Calculated properties

- CHCO adsorbed on Ru(0001): rev-vdW-DF2 (remark: this method missed its lab check) formation energy (against CH4(g), H2O(g) and H2(g)) 2.04 eV
- wurtzite GaN (P63mc), K on Ga's site, in its lowest form at each charge: r²SCAN (remark: not checked against measurements) lowest principal value of the elastic dipole (positive if it expands the crystal) (charge -2, Fermi level at the valence band top) 18.4 eV, middle principal value of the elastic dipole (positive if it expands the crystal) (charge -2, Fermi level at the valence band top) 18.4 eV, highest principal value of the elastic dipole (positive if it expands the crystal) (charge -2, Fermi level at the valence band top) 20.4 eV
- polar o-phase of HfO2 (space group Pca2_1) doped with Mo at 12.5% of cation sites and charge-balanced by vacancies on 6.25% of cation sites, no applied stress, random alloy modelled by one Hf26Mo4O64 SQS, single-domain, axis convention: 1 the longest axis, 3 parallel to P on the fluorite-referenced branch: HSE06 (remark: not checked against measurements; uncertain, as one strain is very soft; functionals disagree widely) piezoelectric constant d33 -1.0 pm/V
- orthorhombic titanium disilicide (TiSi2) (Fddd), C54 crystal, b axis shortest and c longest, [110](001) shear loading, all stresses but the applied shear relaxed: r²SCAN strain energy (at 1.4% shear strain) 0.7 meV/atom, strain energy (at 3.5% shear strain) 4.6 meV/atom, strain energy (at 7% shear strain) 18.7 meV/atom, strain energy (at 10.5% shear strain) 42.4 meV/atom, strain energy (at 14% shear strain) 75.3 meV/atom, strain energy (at 17.5% shear strain) 116.4 meV/atom